At the RPA@r²SCAN level, Li7AgO4 (space group P-43m) shows a formation energy from the elements of -1.68 eV atom⁻¹. According to DFT (PBEsol), Al4 Bi1 Ga3 P6 (space group R3m, No. 160) has a formation energy from the elements of -0.38 eV atom⁻¹.